B3 Hf10 Te6 [No. 166] | r2SCAN+rVV10 | ΔH_f: -0.74 eV atom⁻¹
Cu1 Ga1 Ge1 S4 [No. 82] | DD-r2SCANH with spin-orbit coupling | DD-r2SCANH minimum direct gap minus fundamental gap: 0.00 eV
Al4SiC4 [P63mc] | r2SCAN | ΔH_f: -0.19 eV atom⁻¹
L12 TaIr3 [Pm-3m], (221) surface | r2SCAN | surface formation energy: 3.23 J m⁻²
Lu-In compound LuIn [No. 221] | r2SCAN | ΔH_f: -0.47 eV atom⁻¹
titanium iron antimonide (Ti2Fe3Sb2) [No. 160] | r2SCAN+rVV10 | mass per unit volume: 8.21 g cm⁻³ | formation energy with respect to competing phases: 83 meV/atom | cohesive energy: 4.56 eV atom⁻¹ | DOS(E_F): 0.00 per eV per atom
strontium phosphide (SrP) [No. 189] | r2SCAN | mass per unit volume: 3.46 g cm⁻³ | formation energy with respect to competing phases: -26 meV/atom | cohesive energy: 3.84 eV atom⁻¹
Fe1 Ir1 Na1 O6 Sr1 [No. 146] | PBE0 | magnetization M: 0.00 μB per atom
strontium lanthanum telluride (SrLaTe2) [No. 166] | PBE | ΔH_f: -1.63 eV atom⁻¹
Zr-Mn-Fe-Ir compound ZrMnFeIr5 [No. 123] | r2SCAN | volume: 14.5 Å³ per atom
Sm-Zn-Ga compound SmZnGa3 [No. 119] | r2SCAN | volume: 18.8 Å³ per atom
cesium palladium antimonide (CsPd2Sb2) [No. 139] | r2SCAN+rVV10 | magnetization M: 0.00 μB per atom
magnesium vanadium oxide (Mg2V3O6) [No. 12] | r2SCAN+rVV10 | ΔH_f: -2.72 eV atom⁻¹
LaBSe3 [Pna21] | PBE | mass per unit volume: 5.23 g cm⁻³ | formation energy with respect to competing phases: 35 meV/atom | cohesive energy: 4.74 eV atom⁻¹
ZnFeCl4 [R-3m] | r2SCAN+U+rVV10 | volume: 21.2 Å³ per atom
lithium niobium oxide (Li3NbO4) [No. 164] | r2SCAN | formation energy with respect to competing phases: 32 meV/atom